Computed values

formula, space group, functional, remark, "E_mix (ref. Al2SSe2 and Al2STe2, both Imm2) [meV atom⁻¹]"
Al2STeSe, No. 9, MS2, doubtful: it includes the strain energy of another functional's geometry, 9.339
Al4S2TeSe3, No. 1, hybrid DFT (HSE06), doubtful: it includes the strain energy of another functional's geometry, 9.986
Al4S2Te3Se, No. 1, WC, doubtful: it includes the strain energy of another functional's geometry, 8.497